First-principles data

crystal & system & theory & remark & result \\
\hline
clean Cu(111) compared with amorphous HfO$_{2}$ with an OH density of 6.7 nm⁻² & initial uptake of (cyclopentadienyl)tris(dimethylamido)hafnium after the inhibitor acetylacetone (enol) (100 Pa; a full layer wherever it stays), precursor at 10 Pa & transition-state theory on optB88-vdW//r2SCAN+rVV10 (no better than guessing on published processes) & r2SCAN+rVV10 missed its lab check on sticking probabilities; first steps on ideal surfaces, not a film's selectivity; one patch of a glass that a learned potential made; this approach missed its lab check on selectivity; uptake on Cu(111) is rough; uptake on HfO2 is rough & base-10 logarithm of the uptake rate on Cu(111) relative to HfO$_{2}$ at 150 °C 25.3; base-10 logarithm of the uptake rate on Cu(111) relative to HfO$_{2}$ at 250 °C 21.9; base-10 logarithm of the uptake rate on Cu(111) relative to HfO$_{2}$ at 350 °C 19.2 \\
the gas-phase dissociative ionization e⁻ + TaCl5(NHMe2) → TaCl5 + HNMe2⁺ + 2 e⁻ & - & PBE0-D3(BJ)//ωB97X-D3(BJ) & not checked against measurements & thermochemical threshold E$_{th}$(0 K) 9.34 eV \\